We ran PBEsol ΔSCF on r2SCAN+rVV10 geometries on a surface Cu atom (bonded to 9 Cu, and to C of the adsorbate; level with the adsorbate-free surface's top heavy atom) beside the adsorbed product of the step aniline → NHPh* + H* (aniline dissociates at a bond to H) on adsorbate-free Cu(111) (surface coverage 1.14 nm⁻²) (remark: its lab check passed, but had no case like this; the product may have lower forms) and found that its core-level Cu 2p3/2 binding energy (from the Fermi level, calibrated to one measured line) is 932.70 eV and its core-level Cu 2p3/2 binding-energy shift (relative to the substrate's own line) is -0.11 eV.
When an In atom (bonded to 5 O; 2.70 Å from the defect) at interstitial H (charge -1; as H on metal; nearest metals In at 2.0 Å, In at 2.0 Å, In at 2.7 Å, In at 3.1 Å and In at 3.2 Å) in amorphous oxide of In and Zn in the atomic ratio 5:1 is calculated with r2SCAN (remark: such values missed their lab check, which had only other elements; a learned potential made the glass; usually not the lowest form at this charge; includes a lasting rearrangement of the glass; the sign means little, as η is near 1), the quadrupole coupling C_Q of ¹¹⁵In is 255 MHz and the field-gradient asymmetry η is 0.97.